1. methylated silica glass (SiCOH) with three Si atoms for every two methyl groups (simulation cell Si27C18O45H54), reaction Si-O + H2O → Si-OH + H-O of one molecule with one Si-O bond, attack at the Si of one SiO3C1 unit, 1.62 Å bond taken as typical, leaving O shared by 2 Si with a bridging angle of 150°: r2SCAN+rVV10 (remark: the glass is a bond-switching model; rough, as the saddle's unstable mode wasn't resolved) zero-point vibrational energy (ZPVE) correction to the saddle-point energy relative to the free molecule and the gas-free glass 0.03 eV
2. amorphous SiO2 with one OH group to six Si (modelled as Si36O75H6), reaction Si-OH + HF → Si-F + H2O of one molecule with one Si-OH bond, at one 1.61 Å bond picked as typical, with the attacked Si bonded to 4 O, and the leaving O to 1 H and 1 Si at an angle of 119° to the bond: r2SCAN+rVV10 (remark: the glass is a bond-switching model; a higher saddle may lie on the way) zero-point vibrational energy (ZPVE) correction to the saddle-point energy relative to the free molecule and the gas-free glass 0.02 eV
3. Si36N22C28H54 model of a-SiCN:H at 39 at% H, reaction Si-C + HBr → Si-Br + H-C of one molecule with one Si-C bond, for one 1.92 Å Si–C bond selected for low transition-state energy, attacked Si coordinated by 2 N and 2 C, leaving C by 1 H and 3 Si, at 93°, 102° and 146° to the breaking bond: r2SCAN+rVV10 (remark: the glass is a bond-switching model; the highest of 2 saddles) zero-point vibrational energy (ZPVE) correction to the saddle-point energy relative to the free molecule and the gas-free glass -0.04 eV
4. borosilicate glass (BSG) with 4 B atoms per 15 Si atoms (Si30B8O72 cell), reaction Si-O + HF → Si-F + H-O of one molecule with one Si-O bond, one representative site, d(Si–O) = 1.63 Å, ∠Si–O–Si = 124°, attacked Si bound to 4 O, leaving O to 2 Si: r2SCAN+rVV10 (remark: the glass is a bond-switching model; the highest of 2 saddles) zero-point vibrational energy (ZPVE) correction to the saddle-point energy relative to the free molecule and the gas-free glass 0.01 eV